With DFT-PBEsol, we obtain for orthorhombic Mn-Fe-Ni compound Mn4FeNi3 in Pmmm, No. 47 (ε_[010] = +1%, uniaxial) a lattice constant a of 2.883 Å, a lattice parameter b of 4.026 Å, a c-axis lattice parameter of 7.993 Å, a mass per unit volume of 8.087 g/cc, a mean nearest-neighbor separation of 2.452 Å and a minimum distance from Ni to its nearest neighbors of 2.463 Å.